Formula, Space group, Case, Method, WF [eV]
HfW2B4, Immm, (114) surface, r2SCAN, 4.0
Ti4PtAuC3, P21/m, (001) face, r2SCAN, 4.1
Ca2Rh6B, Fm-3m, (111) face, PBEsol, 4.0
Sc2PtGe6, Cmmm, (151) face, r2SCAN, 4.4
TaAs2, C2/m, (20-1) face, r2SCAN, 5.1
BaCuGa, Pnma, (010) surface, r2SCAN, 2.6
CaAu, Pnma, (102) face, r2SCAN, 3.1
La3Tm2Ru2, C2/c, (11-1) face, r2SCAN, 2.6
Pt7Te2, R32, (10-14) face, r2SCAN+D4, 4.6
V3WRe4OsAl, I4/mmm, (100) surface, r2SCAN, 4.9
Be5Sb2Te4, I41/amd, (101) face, r2SCAN+rVV10, 5.0
Li2NbO3, Immm, (103) face, r2SCAN, 2.8
ZrPtGa2, Cmcm, (021) face, r2SCAN, 3.9
Ti4NiGa10Ge, I4/mmm, "(111) face, nonmagnetic calculation", r2SCAN, 4.4
KSrRh3PtBi4, P-1, (011) face, r2SCAN+rVV10, 3.9
AgPd7O12, P2/m, (11-2) surface, r2SCAN, 5.9
Ta3Re2, I4/mmm, (001) face, r2SCAN, 4.3
Co2SnAs, P21/c, (100) surface, r2SCAN+rVV10, 4.6
Mo3Sb, Pm-3n, (211) face, r2SCAN, 4.1
HfC3, P-3, (0001) face, r2SCAN, 3.4
LaPt2Al, P63/mmc, (10-13) face, r2SCAN, 3.5
Sc17Ti4Ta4C21, P-1, (101) face, r2SCAN, 2.9
HfGeSi, Cmcm, (041) face, r2SCAN, 4.6
Y3Pd3Ga8, Immm, (100) face, r2SCAN, 4.1
TiW4C5, R-3m, (01-12) surface, r2SCAN, 4.8
HfGe, Pnma, (210) surface, r2SCAN, 4.2
Ni2Si3P3, R-3, "(02-21) face, nonmagnetic calculation", r2SCAN, 4.7
Ca2PtSi3, P6/mmm, (20-21) face, r2SCAN, 3.8
ThU3C4, Cmmm, (201) face, r2SCAN, 2.5
Ni2Ga2Ge, P-3m1, "(0001) face, nonmagnetic calculation", r2SCAN, 5.1
MnCo4Pt3, R-3m, (0001) face, r2SCAN, 4.9
Y3ZrTiSn3, P-6c2, (11-22) face, r2SCAN, 3.6